DFT results

calcium orthovanadate (C2/m), -2.25% [010] uniaxial strain | PBEsol | energy relative to the unstrained cell: 2.419 meV/atom | uniaxial stress, positive in tension: -2.618 GPa